r2SCAN+rVV10 run on monoclinic P21/c ZrO2 (001) film sandwiched between short-circuited Mo(110) electrodes, 8 cation planes thick, clamped to the polar phase's lattice, twofold axis a along the polar phase's long axis, bcc Mo strained to fit the film, abrupt single-domain model, planes counted from an interface, mean of both sides (remark: not checked against measurements) finished: Fermi-level density of states of cation layer 1 = 0.105 per eV per cation, Fermi-level density of states of cation layer 2 = 0.0043 per eV per cation, Fermi-level density of states of cation layer 3 = 0.00030 per eV per cation, Fermi-level density of states of cation layer 4 = 1.95e-05 per eV per cation
r2SCAN+rVV10 run on parallel-plate capacitor of wurtzite-type Al0.67Sc0.33N(0001) with both Al(111) plates grounded, 8 cation planes thick, ordered alloy with zigzag chains of the rarer cation, fcc Al strained to fit the film, abrupt single-domain model, with 1/3 N added for each outermost cation at its top interface, polarized away from the top interface, planes counted from the interface that the polarization points away from (remark: not checked against measurements; an electrode reconstructed) finished: Fermi-level density of states of cation layer 1 = 0.024 per eV per cation, Fermi-level density of states of cation layer 2 = 0.0021 per eV per cation, Fermi-level density of states of cation layer 3 = 0.00031 per eV per cation, Fermi-level density of states of cation layer 4 = 6.7e-05 per eV per cation, Fermi-level density of states of cation layer 5 = 0.00019 per eV per cation, Fermi-level density of states of cation layer 6 = 0.00081 per eV per cation
r2SCAN+rVV10 run on shorted metal/Al0.75Sc0.25N/metal structure ((0001)-oriented wurtzite film, Zr(0001) electrodes), 8 cation planes thick, ordered alloy with zigzag chains of the rarer cation, hcp Zr strained to fit the film, single domain, planes counted from the interface that the polarization points away from (remark: not checked against measurements; an interface reacted) finished: Fermi-level density of states of cation layer 1 = 0.082 per eV per cation, Fermi-level density of states of cation layer 2 = 0.0056 per eV per cation, Fermi-level density of states of cation layer 3 = 0.00080 per eV per cation, Fermi-level density of states of cation layer 4 = 0.00011 per eV per cation, Fermi-level density of states of cation layer 5 = 0.00024 per eV per cation, Fermi-level density of states of cation layer 6 = 0.0012 per eV per cation
r2SCAN+rVV10 run on a shorted capacitor of wurtzite Al0.67Sc0.33N (0001) between Mo(110) electrodes, 8 cation planes thick, ordered alloy with zigzag chains of the rarer cation, bcc Mo strained to fit the film, abrupt single-domain model, with 1 N added for each outermost cation at its top interface, polarized away from the top interface, planes counted from the interface that the polarization points away from (remark: not checked against measurements; an electrode reconstructed) finished: Fermi-level density of states of cation layer 1 = 0.020 per eV per cation, Fermi-level density of states of cation layer 2 = 0.0027 per eV per cation, Fermi-level density of states of cation layer 3 = 0.00024 per eV per cation, Fermi-level density of states of cation layer 4 = 9.3e-05 per eV per cation, Fermi-level density of states of cation layer 5 = 0.00026 per eV per cation, Fermi-level density of states of cation layer 6 = 0.0014 per eV per cation
r2SCAN+rVV10 run on FE HfO2(001) (Pca2_1) between Si-terminated MoSi2(001) plates with no voltage across them, 8 cation planes thick, tetragonal MoSi2 strained to fit the film, abrupt single-domain model, polarization counted from cubic fluorite, planes counted from the interface that the polarization points away from (remark: not checked against measurements) finished: Fermi-level density of states of cation layer 1 = 0.073 per eV per cation, Fermi-level density of states of cation layer 2 = 0.0025 per eV per cation, Fermi-level density of states of cation layer 3 = 0.00018 per eV per cation, Fermi-level density of states of cation layer 4 = 1.6e-05 per eV per cation, Fermi-level density of states of cation layer 5 = 3.3e-05 per eV per cation, Fermi-level density of states of cation layer 6 = 0.00037 per eV per cation
r2SCAN+rVV10 run on ferroelectric o-phase (Pca21) Hf0.5Zr0.5O2 (111) layer between two grounded Ru (0001) contacts, 6 cation planes thick, ordered alloy, hcp Ru strained to fit the film, abrupt single-domain model, polarization counted from cubic fluorite, with Nb in place of all the outermost cations and 1/2 O added for each outermost cation at its top interface, polarized toward the top interface, planes counted from the interface that the polarization points away from (remark: not checked against measurements; the film became distorted at an interface) finished: Fermi-level density of states of cation layer 1 = 0.082 per eV per cation, Fermi-level density of states of cation layer 2 = 0.0047 per eV per cation, Fermi-level density of states of cation layer 3 = 0.00023 per eV per cation, Fermi-level density of states of cation layer 4 = 0.00036 per eV per cation, Fermi-level density of states of cation layer 5 = 0.0072 per eV per cation, Fermi-level density of states of cation layer 6 = 0.18 per eV per cation
r2SCAN+rVV10 run on short-circuited capacitor of tetragonal P4mm KNbO3(001) with Rh-terminated RhAl(001) electrodes, 17 cation-containing layers counted from one interface to the other in the polarization direction, KO facing the electrodes, RhAl of CsCl type strained into registry with the film, atomically abrupt, monodomain (remark: not checked against measurements; the electrode is strained by up to 5.6%) finished: Fermi-level density of states of cation layer 1 = 0.049 per eV per cation, Fermi-level density of states of cation layer 2 = 0.011 per eV per cation, Fermi-level density of states of cation layer 3 = 0.00047 per eV per cation, Fermi-level density of states of cation layer 4 = 0.00066 per eV per cation, Fermi-level density of states of cation layer 5 = 7.3e-06 per eV per cation, Fermi-level density of states of cation layer 6 = 6.7e-05 per eV per cation
r2SCAN+rVV10 run on shorted KNbO3 FeCAP (P4mm phase, (001) orientation) with SrO-terminated SrMoO3(001) on both sides, 17 cation planes thick, ending in NbO2, cubic perovskite SrMoO3 strained to fit the film, abrupt single-domain model, planes counted from the interface that the polarization points away from (remark: not checked against measurements) finished: Fermi-level density of states of cation layer 1 = 0.38 per eV per cation, Fermi-level density of states of cation layer 2 = 0.0035 per eV per cation, Fermi-level density of states of cation layer 3 = 0.22 per eV per cation, Fermi-level density of states of cation layer 4 = 0.0032 per eV per cation, Fermi-level density of states of cation layer 5 = 0.25 per eV per cation, Fermi-level density of states of cation layer 6 = 0.0043 per eV per cation
r2SCAN+rVV10 run on ferroelectric o-phase (Pca21) Hf0.5Zr0.5O2 (001) layer between two grounded Mo (110) contacts, 8 cation planes thick, ordered alloy, bcc Mo strained to fit the film, abrupt single-domain model, polarization counted from cubic fluorite, with 1/2 H added for each outermost cation at its top interface, polarized away from the top interface, planes counted from the interface that the polarization points away from (remark: not checked against measurements) finished: Fermi-level density of states of cation layer 1 = 0.098 per eV per cation, Fermi-level density of states of cation layer 2 = 0.0066 per eV per cation, Fermi-level density of states of cation layer 3 = 0.00034 per eV per cation, Fermi-level density of states of cation layer 4 = 2.9e-05 per eV per cation, Fermi-level density of states of cation layer 5 = 5.2e-05 per eV per cation, Fermi-level density of states of cation layer 6 = 0.00070 per eV per cation
r2SCAN+rVV10 run on wurtzite AlN(0001) slab between two TiN(110) contacts held at equal potential, NaCl-type TiN strained onto a film of 8 cation planes, sharp-interface monodomain model, first plane at the tail of the polarization vector (remark: not checked against measurements; the electrode is strained by up to 6.0%) finished: Fermi-level density of states of cation layer 1 = 0.0044 per eV per cation, Fermi-level density of states of cation layer 2 = 0.00045 per eV per cation, Fermi-level density of states of cation layer 3 = 5.6e-05 per eV per cation, Fermi-level density of states of cation layer 4 = 1e-05 per eV per cation, Fermi-level density of states of cation layer 5 = 5.9e-05 per eV per cation, Fermi-level density of states of cation layer 6 = 0.00044 per eV per cation
r2SCAN+rVV10 run on zero-bias junction of w-Ga0.67Sc0.33N(0001) with N-terminated NbN(111) on both sides, monodomain layer 8 cation planes thick, lower-fraction cation ordered into zigzag chains, abrupt junctions, B1-phase NbN strained to be commensurate with the layer, plane index rising toward the interface P points to (remark: not checked against measurements; the electrode is strained by up to 6.2%; an electrode reconstructed) finished: Fermi-level density of states of cation layer 1 = 0.0020 per eV per cation, Fermi-level density of states of cation layer 2 = 0.00018 per eV per cation, Fermi-level density of states of cation layer 3 = 2.5e-05 per eV per cation, Fermi-level density of states of cation layer 4 = 6.3e-06 per eV per cation, Fermi-level density of states of cation layer 5 = 2.3e-05 per eV per cation, Fermi-level density of states of cation layer 6 = 0.00013 per eV per cation
r2SCAN+rVV10 run on tetragonal (P4mm) PbTiO3(001) sandwiched between short-circuited Cr(001) electrodes, 17 cation planes thick, ending in TiO2, bcc Cr strained to fit the film, abrupt single-domain model, planes counted from the interface that the polarization points away from (remark: not checked against measurements) finished: Fermi-level density of states of cation layer 1 = 0.23 per eV per cation, Fermi-level density of states of cation layer 2 = 0.0040 per eV per cation, Fermi-level density of states of cation layer 3 = 0.0053 per eV per cation, Fermi-level density of states of cation layer 4 = 0.00014 per eV per cation, Fermi-level density of states of cation layer 5 = 0.0028 per eV per cation, Fermi-level density of states of cation layer 6 = 0.00019 per eV per cation